Computed values

| Compound | Case | Functional | Remark | Result |
|---|---|---|---|---|
| Mo(110)-(2×1)-O (θ = 1/2, 3-fold hollow sites) | surface Mo atom (bonded to 2 O and 10 Mo, and to O of the adsorbate; 1.1 Å below the adsorbate-free surface's top heavy atom) beside intact adsorbed tBuCOOH, coverage 0.89 per nm² | r²SCAN+rVV10 | - | shortest Mo-O bond distance 2.04 Å; d_max(Mo–O) 2.07 Å; shortest Mo-Mo bond distance 2.60 Å; maximum bond distance r_max(Mo–Mo) 3.19 Å; Mo–O bond length to the adsorbate 2.40 Å |
| (111)-oriented bixbyite Y2O3 with a bare surface | Mo atom (in ClMoO2; bonded to 2 O and Cl, and to 2 O of the surface) of reacted MoO2Cl2 (split into ClMoO2 (on O and Y) and Cl (on Y)), coverage 0.52 per nm² | r²SCAN+rVV10 | other products may be lower | shortest Mo-O bond distance 1.68 Å; d_max(Mo–O) 1.76 Å; d(Mo–Cl) 2.45 Å; shortest adsorbate–surface Mo–O distance 1.96 Å; largest Mo(adsorbate)–O(surface) bond distance 2.00 Å; vertical position with respect to the top non-H surface atom prior to adsorption 1.2 Å |